When C₄GeSi₄Sn (space group No. 44) (-3% biaxial strain in the (001) plane) is calculated with PBEsol, the lattice constant a is 3.173 Å, the lattice constant b is 3.175 Å, the lattice constant c is 24.89 Å, the density is 4.657 g/cm³, the mean distance to the nearest neighbour is 1.954 Å and the shortest distance from Sn to its first shell of neighbours is 2.118 Å.